r2SCAN meta-GGA run on orthorhombic YNbNi (Pmmn, #59) finished: average Bader volume of Y = 16.9 Å^3, average Bader volume of Nb = 18.4 Å^3, average Bader volume of Ni = 23.0 Å^3
r2SCAN meta-GGA run on monoclinic InGeO3 (C2/c, #15) finished: minimum Ge–O interatomic distance = 1.72 Å, minimum In–O interatomic distance = 2.13 Å
r2SCAN meta-GGA run on tetragonal CaAl3Si (I4mm, #107) finished: Al 3p orbital occupancy per atom = 2.3, DOS-weighted average of E − E_F over occupied Al 3p states = -4.00 eV, Si 3p orbital occupancy per atom = 3.3, DOS-weighted average of E − E_F over occupied Si 3p states = -3.88 eV
r2SCAN+rVV10 run on orthorhombic RbCeCdS3 (Cmcm, #63) finished: occupied Cd 4d band centre relative to the VBM = -9.45 eV, S 3p orbital occupancy per atom = 4.9, occupied S 3p band centre relative to the VBM = -3.12 eV
r2SCAN shifted to the HSE06 gap run on NaAcTc2O8 (I-4) finished: long-wavelength refractive index = 2.15, electronic dielectric constant = 4.62, refractive index n (λ = 589 nm) = 1.98, long-wavelength Δn = 0.093, Δn(589 nm) = 0.293, E_onset (direct absorption, α = 1/μm) = 1.79 eV
r2SCAN meta-GGA run on Ca6In5Sn (Cmmm) finished: absorptive part ε_2 of the interband dielectric function averaged from 800 to 2500 nm = 24
r2SCAN meta-GGA run on YAgSb2 (P4/nmm) finished: calculated band gap with SOC = 0.00 eV
r2SCAN meta-GGA run on hexagonal TiNiIr (P63/mmc, #194) (remark: metallic, and in good metals electrons carry most of the heat) finished: κ_el at 300 K from the Wiedemann–Franz relation = 30 W/m-K, Pugh's ratio B/G = 2.31, longitudinal sound velocity = 5.62 km/s, transverse sound velocity = 2.94 km/s, Debye sound velocity v_D = 3.29 km/s, T_D = 415 K, minimum lattice thermal conductivity = 1.1 W/m-K
r2SCAN meta-GGA run on tetragonal Zr2Cu2Si2AsP (P4mm, #99) finished: bare plasma frequency ω_pl = 3.30 eV, Fermi velocity v_F (rms) = 6.80 ×10⁵ m/s, resistivity–mean free path product (ρλ) = 32.0 ×10⁻¹⁶ Ω m², lowest plasma frequency ω_p = 2.14 eV, largest principal plasma frequency = 3.75 eV, ρ × λ (best axis) = 25.9 ×10⁻¹⁶ Ω m²
r2SCAN meta-GGA run on rhombohedral Zn2AlCr3Se8 (R-3m, #166) finished: n-type DOS effective mass = 3.6 m0, effective DOS N_c (T = 300 K) = 1.7e+20 cm^-3, splitting between the lowest CB and the next like-spin CB = 0.01 eV, valence-band hole effective mass = 0.99 m0, DOS effective mass m*_DOS (holes) = 1.7 m0, effective density of states for holes at T = 300 K = 5.8e+19 cm^-3
r2SCAN meta-GGA run on monoclinic Ba5AuO (C2/c, #15) finished: minimum Ba–O interatomic distance = 2.50 Å, minimum Ba–Au interatomic distance = 3.20 Å
r2SCAN meta-GGA run on Ca2InF7 (P21/c) finished: effective mass of holes in the b direction = 30 m0, c-axis hole mass m_h,c = 39 m0